Computed values

1. a-InGaZnO4 (cooling rate 270 K/ps), O atom (bonded to 3 In and 1 Zn; 3.07 Å from the defect) at an O vacancy holding two H (charge +2; as one H on metal and a hydroxyl; the missing O was bonded to 2 In and 2 Zn; nearest metals Zn at 1.7 Å, Zn at 1.9 Å, In at 2.9 Å, In at 3.4 Å and Ga at 3.5 Å): r2SCAN meta-GGA (remark: such values missed their lab check; a learned potential made the glass; includes a lasting rearrangement of the glass) quadrupole coupling C_Q of ¹⁷O -2.84 MHz, field-gradient asymmetry η 0.41